First-principles data

Fe2CuK3O5 (space group P1) by r²SCAN+rVV10 -> maximum magnetic moment on an individual atom 3.52 Bohr magnetons, magnetisation μ0M 0.00 T, energy advantage of parallel spin alignment over the best alternative arrangement -330 meV per magnetic atom
CsNiF4 (space group P-62m) by r²SCAN+U -> maximum magnetic moment on an individual atom 0.92 Bohr magnetons, magnetisation μ0M 0.00 T, energy advantage of parallel spin alignment over the best alternative arrangement -55 meV per magnetic atom